compound & symmetry & case & method & remark & result \\
\hline
Be$_2$SiO$_4$ & I$\bar{4}$2m, tetragonal & - & r²SCAN & - & electronic permittivity by r2SCAN 2.84 \\
LaWB$_4$ & Pbam, orthorhombic & - & GGA-PBEsol & - & volume 11.3 Å³/atom \\
Ca$_3$Zr$_2$O$_7$ & Cmcm, orthorhombic & - & r²SCAN+rVV10 & - & energy of formation -3.53 eV/atom \\
ilmenite-type MgMnO$_3$ & - & temperature: 300, grain: 20 & Boltzmann equation in the hybrid HSE06 & without scattering by spins & mean lattice thermal conductivity at 300 K by the Boltzmann equation in HSE06 20.85 W/(m K); lattice thermal conductivity in its worst direction at 300 K by the Boltzmann equation in HSE06 16.63 W/(m K); ratio of the best direction's lattice thermal conductivity to the worst's at 300 K by the Boltzmann equation in HSE06 1.38; mean lattice thermal conductivity in HSE06 at 300 K in grains of 20 nm 7.1 W/(m K) \\
Ba$_4$GaAl$_5$WO$_{16}$ & I$\bar{4}$m2, tetragonal & (112) surface & r²SCAN & - & ionization energy 4.77 eV \\
Li2La3Se4 & R-3m & - & r²SCAN+rVV10 & - & energy of formation -1.96 eV/atom \\
Mg$_2$Hg & I4/mmm, tetragonal & - & r²SCAN & - & ratio of the second-greatest to the greatest of the three principal plasma energies 1; share of sunlight that a flat surface absorbs 20 %; transmittance of daylight through a film 10 nm thick 13 %; plasmonic quality −ε1/ε2 at 633 nm 1.12; reflectance at 633 nm 82 %; contrast of the reflectance between polarisations at 633 nm 2 points \\
KNaAl$_2$Sb$_8$ & Pm, monoclinic & - & phonons at Γ and the response to a field (r²SCAN+rVV10) & - & static permittivity, as AMSET was given it 22.9; polar phonon's effective energy 9 meV \\
MnZrCl4 & P3m1 & - & r²SCAN+U+rVV10 & - & largest atomic moment 4.44 μB; magnetisation 0.00 T; lead of parallel spins over the best other order -8.6 meV per magnetic atom \\
BeAlAsTe & P6$_3$mc, hexagonal & (21$\bar{3}$0) surface & r²SCAN & - & surface energy 0.69 J/m2 \\
MnFe$_2$TiO$_6$ & R3, rhombohedral & - & r²SCAN+U & - & calculated Kane energy of the transition across the least direct gap 0.09 eV; calculated height of the onset of absorption above the band gap 0.33 eV; birefringence at 589 nm 0.237; refractive index at 589 nm 3.03 \\
LaBiTh$_2$O$_4$ & P4/mmm, tetragonal & - & HSE & - & volume 19.1 Å³/atom \\
SrCaTe$_2$ & R$\bar{3}$m, rhombohedral & - & r²SCAN & - & energy of formation -1.98 eV/atom \\
CaCd$_2$(O$_2$)$_3$ & Pbca, orthorhombic & - & r²SCAN0 & - & energy of formation -1.12 eV/atom \\
LaZnO$_2$F & Pnma, orthorhombic & (121) surface & r²SCAN & - & surface energy 0.73 J/m2 \\
GeSiB$_6$ & Imma, orthorhombic & (010) surface & r²SCAN & - & surface energy 1.99 J/m2 \\